Computed values

Zr6Sb2N (space group C2/m) by GGA-PBEsol => calculated band gap 0.00 eV
AgAl3As2Se2 (space group P-4m2) by DD-RSH-CAM with spin-orbit coupling => calculated band gap 2.40 eV
ordered CaMnGe$_{0.125}$Si$_{0.875}$O$_{4}$ (space group Cm, monoclinic) by HSE => calculated band gap 4.06 eV
YInS$_{3}$ (space group Pnma, orthorhombic) by HSE => calculated band gap 2.60 eV